1. baddeleyite-type hafnium dioxide, (F_O + Sc_Hf) complex, in its lowest form at each charge: r2SCAN meta-GGA (remark: the supercell may bias an open shell's anisotropy; not checked against measurements) strain derivative of the defect formation energy, dE_f/dε, for biaxial tension in the (001) plane, q = -1, EF at the VBM -37 meV/%, strain derivative of the defect formation energy under uniaxial tension along [100], charge state -1, Fermi level at the VBM -71 meV/%
2. monoclinic zirconium oxide, (Al_Zr + Ta_Zr) complex, in its lowest form at each charge: r2SCAN meta-GGA (remark: the supercell may bias an open shell's anisotropy; not checked against measurements) strain derivative of the defect formation energy, dE_f/dε, for biaxial tension in the (001) plane, q = -1, EF at the VBM 231 meV/%, strain derivative of the defect formation energy under uniaxial tension along [100], charge state -1, Fermi level at the VBM -5 meV/%